When a surface Ge atom (bonded to H and 2 Ge, and to N of the adsorbate; level with the adsorbate-free surface's top heavy atom) beside reacted NF3 (split into F2N (on Ge) and F (on Si)) on H/Si0.5Ge0.5(100)-(2×1) with two H per dimer, one on each atom (coverage 0.82 per nm²) is calculated with r²SCAN ΔSCF on r²SCAN+rVV10 geometries (remark: one random arrangement of the alloy; a 3p hole stands in for the 3d one; other products may be lower), the binding energy Eb of the germanium 3d5/2 level with respect to the vacuum level of the surface without adsorbates (calibrated to one measured line) is 34.27 eV, the germanium 3d5/2 core-electron binding energy shift (ΔCEBE) from the same level in the substrate is 0.64 eV, the ΔBE_initial(Ge 3d5/2) vs. substrate peak is 0.31 eV and the final-state relaxation term in BE(Ge 3d5/2) − BE(substrate Ge 3d5/2) is 0.33 eV.
When a surface Ge atom (bonded to 3 Ge, and to Ge of the adsorbate; 0.4 Å below the adsorbate-free surface's top heavy atom) beside reacted GeH4 (split into GeH3 (on Ge) and H (on Ge)) on bare Ge(100) slab with p(2×2) dimer buckling (coverage 0.78 per nm²) is calculated with HSE06 ΔSCF on r²SCAN+rVV10 geometries (remark: its lab check passed, but had no case like this; a 3p hole stands in for the 3d one; other products may be lower), the binding energy Eb of the germanium 3d5/2 level with respect to the vacuum level of the surface without adsorbates (calibrated to one measured line) is 34.10 eV and the germanium 3d5/2 core-electron binding energy shift (ΔCEBE) from the same level in the substrate is 0.27 eV.